First-principles data

HSE run on substitutional As on the Ga site near the interface of HfO2 on GaAs(110), 1.1 Å into the GaAs from interface 2, the lower (110) face of GaAs against HfO2, at a site bonded to 3 As + 1 O (remark: one site in one model; this method missed its lab check) finished: transition level above valence band of GaAs (+2/0) = 0.07 eV, transition level below conduction band of GaAs (+2/0) = 1.18 eV, transition level above valence band of amorphous HfO2 (+2/0) = 3.18 eV, transition level below conduction band of amorphous HfO2 (+2/0) = 2.37 eV
TASK run on Ga vacancy (V_Ga) near the Al2O3/Ga-terminated GaAs(001) interface, 3.2 Å into the GaAs from interface 1, the upper cation-terminated (001) face of GaAs against Al2O3, at a site bonded to 4 As (remark: one site in one model; a metastable level in HSE06; not converged with the cell's size; the same calculation in HSE06 missed its lab check) finished: transition level above valence band of GaAs (-2/-3) = 0.72 eV
HISS run on an As vacancy near the interface of pseudomorphic Al0.25Ga0.75As on GaAs(001), 9.2 Å into the GaAs from interface 1, at a site bonded to 4 Ga (remark: one site in one model; a metastable level in HSE06; the defect moves or rebonds away from this site; not converged with the cell's size; the same calculation in HSE06 missed its lab check) finished: transition level above valence band of GaAs (-1/-2) = 1.26 eV, transition level above valence band of GaAs (-2/-3) = 0.81 eV